Computed values

Crystal; Theory; Remark; Em of the Mn–vacancy complex on Cu sites [eV]
bulk diffusion of Mn in Cu; r2SCAN meta-GGA; this method missed its lab check; 0.76